monoclinic Zn2Ba2BrF7(100) (space group P21/m)
functional: DFT (r2SCAN)
surface energy σ: 0.43 J m-2

orthorhombic Rh6Mo2ScLi3 (space group Immm)
functional: rev-vdW-DF2
magnetization M: 0.00 μB/atom

rhombohedral SnAl2GaLiAs4 (space group R3m)
functional: hybrid DFT (HSE06)
calculated direct band gap: 1.92 eV

rhombohedral MoVLiO6 (space group R3)
functional: r2SCAN+rVV10
crystallographic density Dx: 4.28 g/cc
formation energy with respect to competing phases: 34 meV atom⁻¹
cohesive energy (E_coh): 5.62 eV atom⁻¹